Computed values

Mo(110) (clean surface), reaction CHO2* + H2 → HCOOH + H* at a full inhibitor layer of HCOOH (bound by HCOOH → CHO2* + ½ H2; 7.2 per nm²), 1.54 nm² of surface per supercell | RPBE//r2SCAN+rVV10 (remark: r2SCAN+rVV10 missed its lab check on layers' densities and losses) | reaction energy (from the separated reactants to the adsorbed products): 0.58 eV | reaction energy (from the separated reactants to the separated products): 0.61 eV | desorption energy of the gaseous product: 0.02 eV